Calculated properties

Q: What does r²SCAN give for Co2HfAl (space group Fm-3m)?
A: The max. atomic moment is 1.17 μB, the magnetisation μ$_{0M}$ is 0.00 T, the absolute DOS spin polarization at E$_F$ is 0.00 % and the E(lowest non-FM order) − E(FM) is -37 meV per magnetic atom.
Experimentally, it has a saturation moment per atom of 0.203 μB (at 4.2 or 5 K).

Task: estimate the r²SCAN+rVV10 result for cubic Ti-Ru-Ir compound Ti$_2$RuIr (space group Fm-3m, no. 225) (remark: the magnetic order is undecided).
Answer: max. atomic moment 0.07 μB, magnetisation μ$_{0M}$ 0.02 T, absolute DOS spin polarization at E$_F$ 16 % and E(lowest non-FM order) − E(FM) 0.1 meV per magnetic atom

Task: estimate the r²SCAN result for tetragonal iron aluminum silicide (Fe$_5$Al$_2$Si) (space group I4/mmm, no. 139).
Answer: max. atomic moment 2.60 μB, magnetisation μ$_{0M}$ 0.00 T, absolute DOS spin polarization at E$_F$ 0.00 % and E(lowest non-FM order) − E(FM) -31 meV per magnetic atom

Task: estimate the r²SCAN result for triclinic strontium nickel ruthenium fluoride (Sr$_7$NiRu$_8$F$_{48}$) (space group P1, no. 1) (remark: the magnetic order is undecided).
Answer: max. atomic moment 1.72 μB, magnetisation μ$_{0M}$ 0.19 T and E(lowest non-FM order) − E(FM) 0.0 meV per magnetic atom

Task: estimate the r²SCAN result for tetragonal Mn-Co-Al compound Mn$_3$Co$_4$Al (space group I4/mmm, no. 139).
Answer: max. atomic moment 3.01 μB, magnetisation μ$_{0M}$ 1.54 T, absolute DOS spin polarization at E$_F$ 89 % and E(lowest non-FM order) − E(FM) 95 meV per magnetic atom

Q: What does r²SCAN give for tetragonal Sr-La-Mg compound Sr$_3$LaMg$_4$ (space group P4/mmm, no. 123) (remark: the magnetic order is undecided)?
A: The max. atomic moment is 0.17 μB, the magnetisation μ$_{0M}$ is 0.02 T, the absolute DOS spin polarization at E$_F$ is 2 % and the E(lowest non-FM order) − E(FM) is 0.0 meV per magnetic atom.

Task: estimate the r²SCAN+rVV10 result for monoclinic molybdenum aluminum bismuth arsenide (MoAl$_{15}$Bi$_8$As$_8$) (space group C2, no. 5) (remark: the magnetic order is undecided).
Answer: max. atomic moment 2.07 μB, magnetisation μ$_{0M}$ 0.04 T and E(lowest non-FM order) − E(FM) 0.0 meV per magnetic atom

Q: What does r²SCAN+U give for triclinic Co$_8$F$_4$O$_{16}$P$_3$Sb (space group P1, no. 1) (remark: the magnetic order is undecided)?
A: The max. atomic moment is 2.65 μB, the magnetisation μ$_{0M}$ is 0.00 T and the E(lowest non-FM order) − E(FM) is -7 meV per magnetic atom.

Q: What does r²SCAN give for hexagonal Sc-Fe-Ru compound Sc$_2$Fe$_3$Ru (space group P6$_3$/mmc, no. 194)?
A: The max. atomic moment is 2.65 μB, the magnetisation μ$_{0M}$ is 0.80 T, the absolute DOS spin polarization at E$_F$ is 18 % and the E(lowest non-FM order) − E(FM) is 36 meV per magnetic atom.

Q: What does r²SCAN give for hexagonal Y-Co-Ni compound YCoNi$_4$ (space group P-6m2, no. 187) (remark: the magnetic order is undecided)?
A: The max. atomic moment is 1.74 μB, the magnetisation μ$_{0M}$ is 0.46 T, the absolute DOS spin polarization at E$_F$ is 67 % and the E(lowest non-FM order) − E(FM) is 0.0 meV per magnetic atom.

Q: What does r²SCAN give for cubic Nb-V compound Nb$_3$V (space group Fm-3m, no. 225)?
A: The max. atomic moment is 1.58 μB, the magnetisation μ$_{0M}$ is 0.00 T, the absolute DOS spin polarization at E$_F$ is 0.00 % and the E(lowest non-FM order) − E(FM) is -51 meV per magnetic atom.

Task: estimate the r²SCAN+rVV10 result for orthorhombic yttrium cobalt germanide (YCoGe) (space group Pnma, no. 62).
Answer: max. atomic moment 1.30 μB, magnetisation μ$_{0M}$ 0.00 T, absolute DOS spin polarization at E$_F$ 0.00 % and E(lowest non-FM order) − E(FM) -67 meV per magnetic atom

Q: What does r²SCAN+U give for monoclinic CaFeLaO$_6$W (space group P2$_1$, no. 4)?
A: The max. atomic moment is 3.45 μB, the magnetisation μ$_{0M}$ is 0.00 T and the E(lowest non-FM order) − E(FM) is -32 meV per magnetic atom.

Q: What does r²SCAN+U give for maricite NaNiO$_4$P (space group Pnma, no. 62)?
A: The max. atomic moment is 1.72 μB, the magnetisation μ$_{0M}$ is 0.00 T and the E(lowest non-FM order) − E(FM) is -5 meV per magnetic atom.

Q: What does r²SCANh give for cubic Ge$_{15}$O$_{48}$Sr$_{16}$V (space group Fm-3m, no. 225) (remark: the magnetic order is undecided)?
A: The max. atomic moment is 0.80 μB and the magnetisation μ$_{0M}$ is 0.01 T.

Q: What does r²SCAN give for tetragonal chromium palladium telluride (CrPd$_6$Te$_2$) (space group I4mm, no. 107)?
A: The max. atomic moment is 3.44 μB, the magnetisation μ$_{0M}$ is 0.00 T, the absolute DOS spin polarization at E$_F$ is 0.00 % and the E(lowest non-FM order) − E(FM) is -70 meV per magnetic atom.

Task: estimate the r²SCAN result for triclinic yttrium aluminum iridium oxide (Y$_{24}$Al$_7$IrO$_{48}$) (space group P1, no. 1) (remark: the magnetic order is undecided).
Answer: max. atomic moment 0.69 μB, magnetisation μ$_{0M}$ 0.02 T and E(lowest non-FM order) − E(FM) 0.0 meV per magnetic atom

Q: What does r²SCAN give for hexagonal tantalum vanadium silicide (Ta$_3$V$_7$Si$_6$) (space group P-62m, no. 189)?
A: The max. atomic moment is 1.13 μB, the magnetisation μ$_{0M}$ is 0.17 T, the absolute DOS spin polarization at E$_F$ is 13 % and the E(lowest non-FM order) − E(FM) is 10 meV per magnetic atom.

Task: estimate the r²SCAN+rVV10 result for monoclinic Fe-Pd compound Fe$_3$Pd$_8$ (space group C2/m, no. 12).
Answer: max. atomic moment 3.51 μB, magnetisation μ$_{0M}$ 0.91 T, absolute DOS spin polarization at E$_F$ 50 % and E(lowest non-FM order) − E(FM) 41 meV per magnetic atom

Task: estimate the r²SCAN result for cubic Sc-V-Ag compound Sc$_{31}$VAg$_{32}$ (space group Im-3m, no. 229).
Answer: max. atomic moment 2.81 μB, magnetisation μ$_{0M}$ 0.03 T, absolute DOS spin polarization at E$_F$ 0.00 % and E(lowest non-FM order) − E(FM) 9 meV per magnetic atom

Q: What does r²SCAN give for monoclinic O$_{16}$PdSi$_7$ (space group C2, no. 5) (remark: the magnetic order is undecided)?
A: The max. atomic moment is 0.70 μB, the magnetisation μ$_{0M}$ is 0.06 T and the E(lowest non-FM order) − E(FM) is 0.0 meV per magnetic atom.

Task: estimate the r²SCAN result for monoclinic CLu$_2$Mn$_2$Si$_2$ (space group C2/m, no. 12).
Answer: max. atomic moment 2.23 μB, magnetisation μ$_{0M}$ 0.00 T, absolute DOS spin polarization at E$_F$ 0.00 % and E(lowest non-FM order) − E(FM) -79 meV per magnetic atom

Q: What does r²SCAN give for Ba24Sr11VO36 (space group P1) (remark: the magnetic order is undecided)?
A: The max. atomic moment is 1.98 μB, the magnetisation μ$_{0M}$ is 0.02 T and the E(lowest non-FM order) − E(FM) is -1 meV per magnetic atom.

Q: What does r²SCAN give for AgCr7N16 (space group Amm2)?
A: The max. atomic moment is 2.11 μB, the magnetisation μ$_{0M}$ is 0.15 T and the absolute DOS spin polarization at E$_F$ is 19 %.

Task: estimate the r²SCAN result for Zr2Ni3Al5 (space group R3m) (remark: the magnetic order is undecided).
Answer: max. atomic moment 0.13 μB, magnetisation μ$_{0M}$ 0.01 T, absolute DOS spin polarization at E$_F$ 0.00 % and E(lowest non-FM order) − E(FM) -1 meV per magnetic atom

Q: What does r²SCAN give for orthorhombic barium cobalt oxide (Ba$_3$CoO$_5$) (space group Pnma, no. 62)?
A: The max. atomic moment is 2.87 μB, the magnetisation μ$_{0M}$ is 0.00 T and the E(lowest non-FM order) − E(FM) is -8 meV per magnetic atom.

Task: estimate the r²SCAN result for tetragonal Fe-Ga compound Fe$_7$Ga (space group P4/mmm, no. 123).
Answer: max. atomic moment 2.81 μB, magnetisation μ$_{0M}$ 2.20 T, absolute DOS spin polarization at E$_F$ 39 % and E(lowest non-FM order) − E(FM) 87 meV per magnetic atom

Task: estimate the r²SCAN+U result for monoclinic AgCa$_3$O$_{32}$P$_8$V$_4$ (space group C2/m, no. 12) (remark: the magnetic order is undecided).
Answer: max. atomic moment 0.81 μB and magnetisation μ$_{0M}$ 0.00 T

Task: estimate the r²SCAN+rVV10 result for perovskite CrO$_3$Y.
Answer: max. atomic moment 2.33 μB, magnetisation μ$_{0M}$ 0.00 T and E(lowest non-FM order) − E(FM) -37 meV per magnetic atom
As measured, CrO3Y (Pnma) has an ordered moment of 3 μB (orthorhombic perovskite, for Cr, neutron diffraction).

Task: estimate the r²SCAN result for monoclinic lead manganese rhenium oxide (Pb$_2$MnReO$_6$) (space group C2/m, no. 12).
Answer: max. atomic moment 4.09 μB, magnetisation μ$_{0M}$ 0.36 T, absolute DOS spin polarization at E$_F$ 100 % and E(lowest non-FM order) − E(FM) 10 meV per magnetic atom

Task: estimate the r²SCAN+U+rVV10 result for triclinic zinc nickel oxide (ZnNi$_9$O$_{10}$) (space group P-1, no. 2).
Answer: max. atomic moment 1.67 μB, magnetisation μ$_{0M}$ 0.13 T and E(lowest non-FM order) − E(FM) -99 meV per magnetic atom

Task: estimate the PBE0 result for tetragonal NbO$_{32}$Si$_7$Zr$_8$ (space group I-4, no. 82) (remark: the magnetic order is undecided).
Answer: max. atomic moment 0.40 μB and magnetisation μ$_{0M}$ 0.02 T